Simulation summary

Pt8In2B (platinum indium boride) (space group P4/mmm, tetragonal) by r2SCAN meta-GGA -> E_f -0.34 eV/atom
α-CsCrCl3 (space group P63/mmc) by DFT (PBE) -> E_f -1.43 eV/atom
K2Te3 (space group Pmmn) by r2SCAN+rVV10 -> E_f -0.82 eV/atom
KLuF4 (space group Cmcm) by r2SCAN meta-GGA -> E_f -3.90 eV/atom